free-standing (101) slab of polar orthorhombic (Pca21) ZrO2 with 8 cation layers, polar axis [001], NH occupying surface O sites at a coverage of 1 per 37 Å² on each face | HSE06 on r2SCAN+rVV10 geometries (remark: not checked against measurements; it may have no barrier to the lower form; sensitive to the arrangement of H; only metastable; the k-mesh can miss a band edge) | electron affinity (from the bulk band edge, polarization's positive face) 0.55 eV | electron affinity (from the bulk band edge, polarization's negative face) 2.98 eV
ZnTe (space group F-43m), coherent twin boundary on (111), a rotation twin, under 3% tensile strain along the plane's normal, counting the work against that constant stress | PBEsol on r2SCAN geometries | step in an electron's potential energy across the fault (going towards the cation face) -0.009 eV
gas-phase bond fission of BCl2(PH3) yielding BCl(PH3) + Cl | CCSD(T)//ωB97X-D3(BJ) (remark: not checked against measurements; a ground state's spin is unsure; a ligand is only loosely held, with no true bond) | bond dissociation energy at 0 K 4.09 eV
reaction star-C4* → CCC* + C* on Si-terminated IrSi(011) (axes b < a < c), star-C4: three bare carbon atoms around a fourth | rev-vdW-DF2 (remark: this method missed its lab check) | activation barrier from the adsorbed reactant 1.34 eV
monoclinic HfO2 (space group P21/c), interstitial B, net spin 1 μB at charge +2 and 0 μB at charge +1, in a metastable form at charge +2 | r2SCAN (remark: one charge is never the lowest (negative U); the host also self-traps holes; such barriers missed their lab check, and real ones can be far lower) | classical capture barrier from the configuration-coordinate curves (hole capture at charge +1) 0.20 eV | Marcus capture barrier (hole capture at charge +1) 0.18 eV
Ir (iridium) (space group Fm-3m), titanium diffusing by the vacancy mechanism, substituting for Ir, as a complex with a vacant Ir site | r2SCAN | Bader charge of Ti (at the transition state) 1.63 e | magnetic moment of Ti (at the transition state) 0.0 μB | relaxation volume (at the transition state) -1.1 Å³ | shortest Ti-Ir distance (at the transition state) 2.64 Å
gaseous SiF(NMe2)3, name: tris(dimethylamino)fluorosilane | ωB97M-V//ωB97X-D3(BJ) | change in the cation's energy on relaxing from the neutral's geometry -0.77 eV
Nb-substituted SrTiO3 perovskite (2 Nb replacing Ti, 1 Sr vacancy, 4-f.u. cell), minimum-energy configuration among those examined, symmetry C2, at zero applied stress | PBEsol (remark: not checked against measurements) | lowest zone-center optical phonon (19-atom cell, no LO-TO splitting) 31 cm-1 | highest zone-center optical phonon (19-atom cell, no LO-TO splitting) 869 cm-1
Si-substituted Pbca ZrO2 (antipolar orthorhombic), Si/(all cations) = 6.25%, on a (001) polar-phase template at -3% epitaxial strain, in its own energetically favored orientation, one Zr30Si2O64 quasirandom configuration | r2SCAN+rVV10 | volume per cation site 33.05 Å³ | mean in-plane stress (positive if tensile) -1.8 GPa
amorphous indium gallium zinc oxide with an atomic ratio of In:Ga:Zn = 1:4:1, Ga atom (neighbours O at 1.83, 1.85 and 1.86 Å; H at 1.70 Å; nearest metal Ga at 2.99 Å; 1.7 Å from the defect) at an O vacancy holding one H (charge +1; as H on metal; the missing O was bonded to 1 In and 2 Ga; nearest metals Ga at 1.7 Å, Ga at 1.9 Å, In at 2.2 Å, Ga at 3.4 Å and In at 3.4 Å) | HSE06 ΔSCF on r2SCAN geometries (remark: not checked against measurements; a learned potential made the glass; without the cell's charged background, about 0.2 eV higher per unit of positive charge) | core-level Ga 2p binding-energy shift (relative to its element's mean in the defect-free film) 0.72 eV
reaction PH(CF3)(g) + e⁻ → PH⁻(g) + CF3⁺(g) + e⁻ | CCSD(T)//ωB97X-D3(BJ) (remark: not checked against measurements) | thermochemical threshold energy at 0 K 10.88 eV
amorphous SiO2 surface bearing 4.1 OH groups per nm², dicarbonyl(cyclopentadienyl)(ethyl)ruthenium adsorbed, 1.45 nm² slab cell, gas phase at 10 Pa | transition-state theory on rev-vdW-DF2//r2SCAN+rVV10 (remark: not checked against measurements; one patch of a glass that a learned potential made; the slab has a lower form) | log10 of the equilibrium fractional coverage by the intact molecule, ignoring reactions (250 °C) -6.9
Si(100)-(2×1), with one F on each dimer atom, etch step (*Si)2(*SiF)SiF + ClF(g) → (*Si)(*SiF)SiF2 + *SiCl (ClF breaking the Si-Si back bond), 1.18 nm² cell | r2SCAN+rVV10 | Si-F distance at the transition state (a bond that the reaction forms) 2.59 Å | Si-Cl distance at the transition state (a bond that the reaction forms) 3.98 Å | F-Cl distance at the transition state (a bond that the reaction breaks) 1.86 Å | Si-Si distance at the transition state (a bond that the reaction breaks) 2.42 Å | lower bound on the transition state's imaginary frequency 282 cm-1
midpoint configuration between AbC AcB and AbC BaC in antiparallel-stacked bilayer SnS2, sites labeled bottom to top, uppercase for anions, external vertical electric field D/ε0, upward taken as positive, frozen geometry | LDA (remark: not checked against measurements) | energy relative to AbC AcB stacking at 2 V/nm 22.42 meV per unit cell
Ru(CH2CHCHCH2)(PhEt) adsorbed on Ru(0001) precovered with 1.3 PhEt per nm², 1.59 nm² cell, PhEt: ethylbenzene | optB88-vdW//rev-vdW-DF2 (remark: the same calculation in rev-vdW-DF2 missed its lab check on clean surfaces) | adsorption energy (negative if bound) -2.65 eV | change in adsorption energy from the clean surface (positive if weaker) 0.61 eV
an isolated pair of neutral N and Rb atoms, lowest electronic state found | scalar-relativistic r2SCAN | highest occupied orbital energy (1.6 Å apart) -4.22 eV | highest occupied orbital energy (1.8 Å apart) -3.64 eV | highest occupied orbital energy (2 Å apart) -3.04 eV | highest occupied orbital energy (2.2 Å apart) -2.61 eV
Zn + Rh system (two neutral atoms in free space), energies in the center-of-mass system, classical scattering by the repulsive branch of the lowest state identified | scalar-relativistic r2SCAN (remark: not checked against measurements) | momentum-transfer cross section (at 100 eV) 4.14 Å² | momentum-transfer cross section (at 300 eV) 2.61 Å² | momentum-transfer cross section (at 1000 eV) 1.43 Å² | momentum-transfer cross section (at 3000 eV) 0.785 Å²
SiO2/4H-SiC(11-20), Si atom (bonded to 4 O at 1.58 to 1.62 Å; 3.8 Å from the defect's centre; 3.3 Å into the amorphous SiO2 from the interface) at interstitial C (charge +2; 3.9 Å into the amorphous SiO2 from the interface) in a stack | HSE06 (remark: one small model of the interface; includes a wider rearrangement of the stack; not converged with the cell's size) | intrinsic-atomic-orbital (IAO) charge of Si (ground state) 1.86 e
amorphous indium gallium zinc oxide with an atomic ratio of In:Ga:Zn = 4:2:3, O atom (bonded to 2 In and 2 Zn; 3.50 Å from the defect) at interstitial H (charge +1; as a hydroxyl; nearest metals Zn at 2.2 Å, Zn at 2.6 Å, In at 2.6 Å, In at 2.7 Å and In at 2.8 Å) | r2SCAN (remark: not checked against measurements; a learned potential made the glass; without the cell's charged background, about 0.2 eV higher per unit of positive charge; with the core hole its sign may differ) | initial-state O 1s binding-energy shift (relative to its element's mean in the defect-free film) 0.23 eV | initial-state O 1s binding-energy shift (relative to the same atom without the defect) 0.07 eV
CHCHCHCHCHCH adsorbed on Mo(110) | rev-vdW-DF2 (remark: this method missed its lab check) | formation energy (against CH4(g) and H2(g)) 3.66 eV
amorphous InGaZnO4 (cooled at 270 K/ps), Ga atom (neighbours O at 1.86, 1.87, 1.88 and 1.89 Å; nearest metal Ga at 3.10 Å; 4.35 Å from the defect) at an O vacancy holding one H (charge 0; as H on metal; the missing O was bonded to 2 In and 1 Ga; nearest metals In at 2.0 Å, Zn at 2.2 Å, Zn at 2.6 Å, Zn at 2.7 Å and Ga at 2.9 Å) | LAK on r2SCAN geometries (remark: not checked against measurements; a learned potential made the glass; it may ionize in a larger cell; the isotropic part lacks core polarization) | isotropic ⁶⁹Ga hyperfine coupling 42.8 MHz | principal ⁶⁹Ga hyperfine value (smallest in size) 41.5 MHz | principal ⁶⁹Ga hyperfine value (middle in size) 41.7 MHz | principal ⁶⁹Ga hyperfine value (largest in size) 45.1 MHz
vapor-phase conversion of TiBr4 and Si2H6 into TiHBr3 and SiH3SiH2Br by exchange of ligands | transition-state theory with Eckart tunneling on ωB97M-V//ωB97X-D3(BJ) (remark: not checked against measurements) | log10 of the reaction probability per collision (100 °C, high-pressure limit) -20.6 | log10 of the reaction probability per collision (200 °C, high-pressure limit) -17.1 | log10 of the reaction probability per collision (300 °C, high-pressure limit) -14.9 | log10 of the reaction probability per collision (400 °C, high-pressure limit) -13.3
amorphous Al2O3 with 7.2 OH per nm², bis(ethylcyclopentadienyl)ruthenium adsorbed on a full inhibitor layer of (dimethylamino)trimethylsilane (bound by SiMe3(NMe2) + H* → SiC3H9* + C2H7N; 2.7 per nm²), 1.11 nm² cell, gas at 10 Pa | transition-state theory on r2SCAN+rVV10 (remark: not checked against measurements; one patch of a glass that a learned potential made; the slab has a lower form; with estimated vibrations) | log10 of the equilibrium fractional coverage by the intact molecule, ignoring reactions (250 °C) -7.9
gas-phase bond fission of AlCl(NH3) yielding Al(NH3) + Cl | ωB97M-V//ωB97X-D3(BJ) (remark: not checked against measurements; a structure keeps a stray imaginary mode) | bond dissociation energy at 0 K 5.27 eV
aqueous oxidation of the Si-H bond of Si(SiH3)3-H (a cluster model of silicon) by H2O2 with F⁻, 3 additional explicit water molecules, 1 M preassociated etchant, stepwise oxidation | ωB97M-V/C-PCM//B3LYP-D4 (remark: this method missed its lab check; the change with temperature is unreliable) | log10 of the Eyring rate per bond in s⁻¹ (80 °C, 1 mol/L of preassociated etchant) -7.5
gas-phase bond fission of SiClBrI yielding SiBrI + Cl | CCSD(T)//ωB97X-D3(BJ) (remark: not checked against measurements) | bond dissociation energy at 0 K 2.85 eV
the gas-phase abstraction InCl3 + H → InCl2 + HCl | r2SCAN-D4//ωB97X-D3(BJ) (remark: the same calculation in ωB97M-V missed its lab check on activation energies) | activation enthalpy at 298 K (from separated reactants, doublet path) -21.0 kJ/mol
zincblende Si0.5Ge0.5, hydrogen–vacancy defect pair (H_i–V_Si), ordered alloy, lowest-energy configuration for each charge state | HSE06 (remark: the spin is unsure; not checked against measurements) | transition level above the valence band top at a hydrostatic volume change of -1.5% (0/-1) 0.460 eV | transition level above the valence band top at a hydrostatic volume change of +1.5% (0/-1) 0.458 eV | transition level above the valence band top at -2% biaxial strain in the (001) plane in the most favourable orientation (0/-1) 0.548 eV | transition level above the valence band top at +2% biaxial strain in the (001) plane in the most favourable orientation (0/-1) 0.357 eV | transition level above the valence band top at -1% strain under uniaxial stress along [110] in the most favourable orientation (0/-1) 0.488 eV | transition level above the valence band top at +1% strain under uniaxial stress along [110] in the most favourable orientation (0/-1) 0.429 eV
gas-phase DI channel e⁻ + RuCl2Br → 2e⁻ + RuCl2⁺ + Br | r2SCAN-D4//ωB97X-D3(BJ) (remark: not checked against measurements) | thermochemical threshold energy at 0 K 11.77 eV
P4mm PbTiO3(001) slab between two RuO2-terminated SrRuO3(001) electrodes held at the same potential, 17 cation planes thick, ending in PbO, cubic perovskite SrRuO3 strained to fit the film, abrupt single-domain model, with Sr in place of all the outermost cations at its top interface, polarized away from the top interface | TASK on r2SCAN+rVV10 geometries (remark: not checked against measurements; sensitive to spin; a band edge is near the Fermi level in r2SCAN+rVV10, so carriers may spill into the film) | out-of-plane electric field in the film (negative if it opposes the polarization) -5.1 MV/cm
TiCl2 adsorbate on Al3Ti(110), Al-terminated | r2SCAN+rVV10//rev-vdW-DF2 (remark: the same calculation in rev-vdW-DF2 missed its lab check) | formation energy (against Ti(s), HCl(g) and H2(g)) -3.96 eV
Nb (space group Im-3m), Ru on Nb's site | PBEsol (remark: this method missed its lab check) | relaxation volume -5.2 Å³